DFT results

Mo (space group Im-3m, No. 229), Zn randomly substituted for Mo, N_defects/N_sites = 6.0/100 / r²SCAN on PBEsol geometries / approx. Mo share of PDOS(E_F): 98 % / approx. Zn share of PDOS(E_F): 2 %